r²SCAN run on Y3Mg3CuAu2 (P-62m) finished: computed band gap including spin-orbit coupling = 0.00 eV
r²SCAN run on SrNiPtSi2 (I-4m2) finished: computed band gap including spin-orbit coupling = 0.00 eV
r²SCAN run on CaPt5Si2 (Immm) finished: computed band gap including spin-orbit coupling = 0.00 eV
r2SCAN+rVV10 run on Au3Bi5Sb (P31m) finished: computed band gap including spin-orbit coupling = 0.00 eV
r²SCAN run on Ta3NbMn4 (Pmmm) finished: computed band gap including spin-orbit coupling = 0.00 eV
r²SCAN run on Y2Os2Ge2B (C2/m) finished: computed band gap including spin-orbit coupling = 0.00 eV
r²SCAN run on V2PdPt3 (Cmmm) finished: computed band gap including spin-orbit coupling = 0.00 eV
r²SCAN run on WPt9Al2 (P4/mmm) finished: computed band gap including spin-orbit coupling = 0.00 eV
r2SCAN+rVV10 run on Y4BiTe2Se (P2/m) finished: computed band gap including spin-orbit coupling = 0.00 eV
r²SCAN run on SrNi2Ir (R-3m) finished: computed band gap including spin-orbit coupling = 0.00 eV
HSE run on Cu4AuBi (F-43m) finished: computed band gap including spin-orbit coupling = 0.00 eV
r²SCAN run on Co3Sn5Ge (C2/m) finished: computed band gap including spin-orbit coupling = 0.00 eV
r²SCAN run on LaAgSn (Pnma) finished: computed band gap including spin-orbit coupling = 0.00 eV
r2SCAN+rVV10 run on Sr6Sb3O2 (I4/mmm) finished: computed band gap including spin-orbit coupling = 0.00 eV
HSE run on In2S (P31m) finished: computed band gap including spin-orbit coupling = 0.00 eV
r²SCAN run on YbMgAu (Pnma) finished: computed band gap including spin-orbit coupling = 0.00 eV
r2SCAN+rVV10 run on La5Y3Te8 (R-3m) finished: computed band gap including spin-orbit coupling = 0.00 eV
r²SCAN run on Ca2Pt2Ga (Immm) finished: computed band gap including spin-orbit coupling = 0.00 eV
r²SCAN run on YRh2Ir3 (P6/mmm) finished: computed band gap including spin-orbit coupling = 0.00 eV
HSE run on Sr2Pt3ZnSb4 (P-4m2) finished: computed band gap including spin-orbit coupling = 0.00 eV
r²SCAN run on Sc4TeSe3 (Pmmm) finished: computed band gap including spin-orbit coupling = 0.00 eV
r²SCAN run on LaNi4Sn12 (Im-3) finished: computed band gap including spin-orbit coupling = 0.00 eV
r²SCAN run on Ti5AlPb2 (I4/mcm) finished: computed band gap including spin-orbit coupling = 0.00 eV
r²SCAN run on Mg2IrZn (Pmmn) finished: computed band gap including spin-orbit coupling = 0.00 eV